At the DFT (r2SCAN) level, CuMgAuO$_2$ (space group P4/mmm) shows a magnetization M of 0.00 μB per atom.

At the r²SCAN+rVV10 level, SiSb$_4$ (space group P$\bar{3}$m1) shows a magnetization M of 0.00 μB per atom.

At the r²SCAN+rVV10 level, YC (space group P$\bar{6}$m2) shows a magnetization M of 0.05 μB per atom.

According to hybrid DFT (HSE06), NiFe$_2$SiO$_6$ (space group C2/m) has a magnetization M of 0.00 μB per atom.